DFT results

monoclinic Ca2 P2 Se6 (No. 14), (011) face | r²SCAN | surface energy per unit area: 0.23 J m⁻²
akimotoite (MgSiO3) | r²SCAN | ρ: 3.81 g/cm3 | energy relative to the most stable decomposition products: 109 meV/atom | cohesive energy Ec: 5.94 eV/atom; vs experimental value: density = 3.8 g/cm³ (akimotoite)
tetragonal B2 Fe3 (No. 127) | r2SCAN, harmonic | lowest Γ-point optical phonon frequency (r2SCAN, negative if imaginary): 171 1/cm | r2SCAN maximum zone-center phonon frequency without the nonanalytic correction: 739 1/cm | softest cell-doubling zone-boundary phonon in r2SCAN (imaginary frequencies given as negative): 131 1/cm | r2SCAN imaginary soft-mode frequency (most negative value, 0 if none): 0 1/cm | maximum phonon frequency (r2SCAN): 739 1/cm | mean vibrational frequency from the r²SCAN functional: 364 1/cm
monoclinic Pb2 Se4 Si1 (No. 14) | HSE | calculated band gap Eg: 2.20 eV
orthorhombic Bi1 Ca2 F1 (No. 63) | r2SCAN+rVV10 | atomic volume: 24.8 Å^3/atom
pyrite-type RuS2 (Pa-3) | HSE | calculated band gap Eg: 1.73 eV; vs experimental value: band gap = 1.3 eV (indirect)
tetragonal Mn1 Mo1 Pt6 (No. 123) | r²SCAN | net spin moment: 0.72 μ_B/atom
orthorhombic S3 Tl2 (No. 36) | r2SCAN+rVV10 | net spin moment: 0.00 μ_B/atom
cubic Mn3 Sn1 (No. 225) | r²SCAN | ρ: 7.20 g/cm3 | energy relative to the most stable decomposition products: 39 meV/atom | cohesive energy Ec: 3.25 eV/atom | N(EF): 0.75 per eV per atom
monoclinic AlNbO4 (C2/m), (010) surface | r²SCAN | surface energy per unit area: 1.05 J m⁻²
monoclinic Fe1 Mn1 Si2 (No. 4), (100) face | r²SCAN | surface energy per unit area: 1.94 J m⁻²
hexagonal Al1 C1 Mn2 (No. 194), (10-11) face | r²SCAN | surface energy per unit area: 1.82 J m⁻²
YTi2O5 (Pmn21) | r2SCAN+U | atomic volume: 12.8 Å^3/atom
tetragonal Co1 Si3 Sr1 (No. 107) | r²SCAN | formation enthalpy: -0.35 eV/atom
tetragonal B2 Cr5 Ge1 (No. 140) | GGA-PBEsol | formation enthalpy: -0.31 eV/atom
Sr4Mo3O10 (I4/mmm) | r2SCAN+DMFT at 600 K, paramagnetic | largest DMFT instantaneous local moment m_inst along the spin quantisation axis: 1.80 μB | largest PM-state long-lived site magnetic moment along one axis calculated with DMFT: 0.67 μB | PM-state E_gap (DMFT): 0.0 eV